Simulation summary

r2SCAN+rVV10 predicts that a reconstruction of the F-bearing fluorinated (1̄11) facet of m-ZrO₂, after HF adsorption (6.0 molecules nm⁻²) (1.33 nm² cell) (remark: a rebuilt layer, which a real surface needn't reach; from a provisional projection) has a mean F-Zr ICOHP (added F bonded to 1 Zr) of -6.50 eV and a mean F-Zr bond order ICOBI (added F bonded to 1 Zr) of 0.83.